DFT results

- AgCu<sub>2</sub>PS<sub>4</sub> (No. 31): HSE06 computed gap between filled and empty levels 2.492 eV
- Cd2ZnS2Te (P3m1), Hg substituting for Cd (next to 4 S), 1 in 8: SG4 computed gap between filled and empty levels 0.000 eV
- Cs3KS2 (P-4m2), Bi substituting for S, 1 in 8: r2SCAN+D4 computed gap between filled and empty levels 0.515 eV
- Ba2ZnAs2 (C2/c), Au substituting for Zn, 1 in 6: HSE06 computed gap between filled and empty levels 0.000 eV
- alpha-MnMoO<sub>4</sub>, aluminum replacing manganese (AlMn) (site 2 of 2), 12.5% Al doping: DD-r2SCANH (remark: not the ground state; doubtful: the k-mesh, or the interpolation on it, may be too coarse) computed gap between filled and empty levels 0.489 eV
- In<sub>5</sub>Al<sub>2</sub>Sb<sub>7</sub> (No. 1), neutral antimony vacancy (VSb) (site 4 of 4), calculated in a cell of 28 atoms: r²SCAN computed gap between filled and empty levels 0.000 eV
- Fe<sub>2</sub>ZrO<sub>5</sub> (No. 63), neutral oxygen vacancy (VO) (next to 3 Fe and 1 Zr), calculated in a cell of 48 atoms: HSE06 computed gap between filled and empty levels 1.113 eV, net spin moment of the cell 2 μB, largest spin moment on one atom 4.132 μB
- Ge<sub>9</sub>Si (No. 82), neutral antisite germanium on the silicon sublattice (GeSi), calculated in a cell of 40 atoms: PBEsol computed gap between filled and empty levels 0.180 eV
- columbite-type SnO<sub>2</sub>, gold replacing tin (AuSn), 1 of 8 replaced: BEEF-vdW computed gap between filled and empty levels 0.000 eV
- ceria (CeO2) (Fm-3m), C substituting for O, 3.85% C: HSE06 computed gap between filled and empty levels 1.333 eV, net spin moment of the cell 2 μB, largest spin moment on one atom 0.744 μB
- Li<sub>4</sub>HgP<sub>2</sub> (No. 166), zinc replacing lithium (ZnLi) (6-fold site), 1 of 16 replaced: PBEsol computed gap between filled and empty levels 0.000 eV
- AgSn<sub>2</sub>As<sub>3</sub> (No. 9), indium replacing tin (InSn) (site 2 of 2), 1 of 12 replaced: HSE06 computed gap between filled and empty levels 0.000 eV
- Sb<sub>6</sub>Se<sub>4</sub>Te<sub>5</sub> (No. 2), neutral hydrogen interstitial (H<sub>i</sub>), calculated in a cell of 30 atoms: r2SCAN+rVV10+SOC computed gap between filled and empty levels 0.000 eV
- Nb<sub>2</sub>AsP (No. 5), bismuth replacing phosphorus (BiP) (site 2 of 2), 1 of 9 replaced: r2SCAN50 computed gap between filled and empty levels 0.062 eV
- HfPdSi (No. 62), neutral antisite palladium on the silicon sublattice (PdSi), calculated in a cell of 24 atoms: AM05 computed gap between filled and empty levels 0.000 eV
- CsTlI4 (P21/c): DSH computed gap between filled and empty levels 3.009 eV